Computed values

Crystal	System	Method	Remark	Result
fluorine-terminated m-ZrO2(-111) with a F surface density of 18.0 nm⁻²	reaction Zr(OCH3)3* + F* + Si(CH3)3(OCH3)(g) → Zr(OCH3)4* + SiF(CH3)3(g) at a top Zr atom (originally bonded to already come out onto the surface, 6.4 Å from its site, and has 6 F), 1.33 nm² supercell with the surface rebuilt	r2SCAN+rVV10	not checked against measurements; includes a rearrangement of the surface; the surface has many rebuilt forms, and lower ones may exist; the surface is metastable, as it has a lower form	reaction energy of the ligand's uptake -0.20 eV
xenon–gold neutral-atom pair in isolation	lowest-lying state found, central collision (b = 0), energy in the centre-of-mass frame	scalar-relativistic ωB97M-V	not checked against measurements	distance of closest approach (at 1000 eV) 0.778 Å; distance of closest approach (at 3000 eV) 0.572 Å
(0001)-oriented β-Si3N4 with surface concentrations of 6.0 × 10¹⁴ NH2/cm² and 6.0 × 10¹⁴ NH/cm²	C atom (in C2F3O2, which has no bond to the surface; bonded to 2 O and C) of reacted CF3COOH (split into C2F3O2 (with no bond to the surface) and H (on N)), coverage 0.67 × 10¹⁴ cm⁻²	r2SCAN ΔSCF on r2SCAN+rVV10 geometries	its lab check passed, but had no case like this; other products may be lower; less sure, as electrons probably drifted into a level that the hole pulls down	core-level C 1s binding energy (from the vacuum level of the adsorbate-free surface, calibrated to one measured line) 292.39 eV
bare Mo(110)	reaction [C2H5O]* + Mo(CO)6 → [C2H5O]Mo(CO)5* + CO at a full inhibitor layer of ethanol (bound by EtOH → C2H5O* + ½ H2; 5.9 per nm²), 1.54 nm² cell, gas at 10 Pa	transition-state theory on optB88-vdW//r2SCAN+rVV10	not checked against measurements; from a constrained structure, not a true saddle; the separated products may be too high; the top may be a constrained point on the way into the layer; with estimated vibrations	log10 of the net rate per site in s⁻¹, ignoring competing reactions (150 °C) -21.5; log10 of the net rate per site in s⁻¹, ignoring competing reactions (250 °C) -18.0; log10 of the net rate per site in s⁻¹, ignoring competing reactions (350 °C) -15.6
initially bare Al(111), after adsorbing 1.2 I per nm²	reaction 1/2 I2(g) → I(surface), 0.83 nm² cell	RPBE//r2SCAN+rVV10	r2SCAN+rVV10 missed its lab check	mean reaction energy (from zero up to this coverage) -1.03 eV
O3 adsorbed on hydroxylated wurtzite ZnO(0001), with 5.6 bridging OH per nm²	coverage 0.92 per nm², intact	HSE06-D3//r2SCAN+rVV10	not checked against measurements; the program warned about an electronic state; the gap nearly closes, so it's sensitive to the cell and method; the slab has an unscreened polarization field; a bond of the surface opens	adsorption energy (negative if bound) -0.51 eV
Ga(NCO)3 → Ga(NCO)2 + NCO (gas phase)	-	B2GP-PLYP-D3(BJ)//ωB97X-D3(BJ)	not checked against measurements	bond dissociation energy at 0 K 4.35 eV
aqueous-phase scission of the gallium–oxygen bond in Ga(OH)F(H2O)-OGa(OH)2(H2O) (a molecular model for Ga2O3) by the HF2⁻ ion	3 additional explicit H₂O, etchant at 1 mol L⁻¹, path starting with binding of the new group at the metal center	ωB97M-V/C-PCM//B3LYP-D4	this method missed its lab check; the change with temperature is unreliable; the metal has fewer neighbors than in many solids, so may react far more easily than its film; the metal may hold too few waters; ωB97M-V's barriers on metals are below measured ones; forms with a further bridge, which can be much lower, were left out	log10 of the Eyring rate per bond in s⁻¹ (80 °C, 1 mol/L of etchant) 7.3
t-ZrO2	Nb substituting for Zr	DD-RSH-CAM	-	distance from the Nb atom to its nearest neighbour, O (charge +1) 1.90 Å; displacement of the Nb atom from the lattice site (charge +1) 0.00 Å; distance from the Nb atom to its nearest neighbour, O (charge 0) 2.00 Å; displacement of the Nb atom from the lattice site (charge 0) 0.00 Å; distance from the Nb atom to its nearest neighbour, O (charge -1) 2.14 Å; displacement of the Nb atom from the lattice site (charge -1) 0.00 Å
amorphous HfO2 with 6.7×10¹⁴ OH/cm²	H2 adsorbed on a full inhibitor layer of trimethoxy(propyl)silane (bound by Si(nPr)(OMe)3 + H* → SiC5H13O2* + CH4O; 2.5 per nm²), at a gas pressure of 10 Pa, in a 1.19 nm² simulation cell	transition-state theory on optB88-vdW//r2SCAN+rVV10	r2SCAN+rVV10 missed its lab check on layers' densities and losses; one patch of a glass that a learned potential made; the reference surface relaxed to a lower form	log10 of the equilibrium fractional coverage by the intact molecule, ignoring reactions (250 °C) -6.6
gas-phase reaction Ga(NHMe)3 → GaH(NHMe)2 + HN=CH2	-	PBE0-D3(BJ)	not checked against measurements	reaction enthalpy at 298 K 132.7 kJ/mol; reaction entropy at 298 K and 1 bar 156 J/(mol K)
2×1-reconstructed Si(100) with both atoms of each dimer terminated by one Cl apiece	PH3 adsorbed, A = 1.18 nm² per cell	ωB97M-V//r2SCAN+rVV10	not checked against measurements	molecular adsorption energy (negative if bound) -0.16 eV